First-principles data

GaSe, atomically thin sheet, 180°-twisted bilayer, Se-on-Se stacking by PBE+D3(BJ) => electron affinity 3.91 eV
HgCdMgTe3 (#44) by PBEsol => electron effective mass 0.06 electron masses
ordered Sc0.5Al0.5BN2 (#156), 1/1 superlattice by PBEsol => density 3.452 g/cm³, mean distance to the nearest neighbour 1.667 Å, lattice constant a 2.922 Å, lattice constant c 9.730 Å, mean distance from Al to its 4 nearest neighbours 1.838 Å, mean distance from Sc to its 4 nearest neighbours 1.998 Å
ordered VTa0.5Nb0.5O4 (#115), 1/1 superlattice by PBE (remark: doubtful: it includes the strain energy of another functional's geometry) => formation energy -2.54 eV per atom
NiNbZrHfSi4 (#6), 1/1 superlattice by PBEsol => density of states within about 0.4 eV of the Fermi level 0.457 states/eV per atom
Al2Co4WTi (#123), 2/2 superlattice by PBE => density 8.534 g/cm³, mean distance to the nearest neighbour 2.528 Å, lattice constant a 4.162 Å, lattice constant c 11.71 Å, mean distance from Ti to its 8 nearest neighbours 2.554 Å, mean distance from W to its 8 nearest neighbours 2.535 Å
WSTe, atomically thin sheet, 2L, θ = 180°, S atop Te by HSE06@PBE (remark: doubtful: the smearing may have much effect on the result) => ionization energy 3.38 eV
PtIr (#166), 1/1 superlattice by PBEsol => volume 14.5 Å³ per atom